Computed values

crystal & symmetry & case & functional & remark & result \\
\hline
ordered PbSe$_{0.25}$Te$_{0.75}$ & R$\bar{3}$m, #166 & biaxially strained by +1.2% in the (0001) plane & LDA & - & cell parameter a 4.512 angstrom; lattice constant c 43.04 angstrom; density 8.474 g/cm^3; nearest-neighbor distance averaged over all atoms 3.145 angstrom; shortest Te–neighbor distance in the first coordination shell 3.195 angstrom; first-shell Te bond distance (max.) 3.201 angstrom \\
CrFeZnTl & P4mm & - & SevenNet-0 (machine-learned potential) & not the ground state & volume 15.2 A^3/atom \\